Calculated properties

Within vdW-DF2, a (100)-oriented MgZnO2 surface (Pmma, No. 51) (film 6.4 angstroms in thickness) (remark: doubtful: it includes the strain energy of another functional's geometry) is found to have a specific surface energy of 0.6 J/m2.

Substitutional Zn on the Hg site (ZnHg) in AgHg2AlSe4 (I-42m, No. 121) (1 in every 8 substituted) was studied in DFT-HSE06, where its calculated largest Eg near the Fermi energy equals 1.066 eV and its calculated HOMO-LUMO gap equals 1.066 eV.

Ta2W2SSe7 (P3m1, No. 156) was studied in r²SCAN+D3(BJ), where its length of lattice vector a equals 3.356 angstrom and its length of lattice vector c equals 25.80 angstrom.

V4Mo (R-3m, No. 166) was studied in r²SCAN+SOC, where its mean atomic volume equals 14 Å³/atom.

a (110)-oriented CsKSiH6 surface (F-43m, No. 216) (film 5.7 angstroms in thickness) was studied in DFT-HSE06, where its calculated band gap equals 3.2 eV.

a (010)-oriented Ru2Co3Ni2 surface (Cm, No. 8) (film 7.1 angstroms in thickness) was studied in DFT-HSE06 (remark: doubtful), where its workfunction equals 4.4 eV.

Within DFT-PBEsol, a (11-20)-oriented Ba2SnTe3 surface (P-3m1, No. 164) (film 4.8 angstroms in thickness) is found to have a specific surface energy of 0.3 J/m2.

The (010) surface of IrIn (C2/m) (8.9 Å film) was studied in DFT-r2SCAN, where its average nearest-neighbor distance equals 2.702 angstrom, its slab thickness between the outermost nuclei equals 7.306 angstrom and its smallest interatomic separation equals 2.671 angstrom.